DFT results

rev-vdW-DF2 gives the reaction Cu(dmap)2* → Cu(dmap)* + dmap* on Al-terminated θ-CuAl2(001) precovered with 3.8 CH3 per nm² (1.83 nm² cell, dmap: 1-dimethylamino-2-propoxide) (remark: the saddle has no imaginary mode on a rigid slab; the surface itself rearranges; the layer rearranges into a higher form than its reference, and a lower one may exist; the search may have missed a lower arrangement of the layer) a Cu-O distance in the transition state (breaking bond) of 2.53 Å, a net Bader charge on the adsorbate in the transition state of -2.41 e and a zero-point correction to the forward barrier of -0.01 eV.